compound & system & functional & remark & segregation energy from interstitial solution in bulk copper to the energetically most favourable site (negative if bound) [eV] \\
\hline
B at the coincidence interface of Cu(111) with Ta-terminated rock-salt TaN(111) & one solute atom per 0.72 nm², matched at 13:9 surface cells, rotated by 13.9°, TaN strained by -2.3% and -2.3% & RPBE & not checked against measurements; an idealized interface, with no sites tried inside the TaN; the partner has distorted & -1.34 \\
B at the coincidence interface of Cu(111) with O-terminated α-quartz SiO2(0001) & one solute atom per 0.66 nm², matched at 4:1 surface cells, rotated by 0°, SiO2 strained by 2.8% and 2.8% & PBEsol & not checked against measurements; an idealized interface, with no sites tried inside the SiO2 & -3.26 \\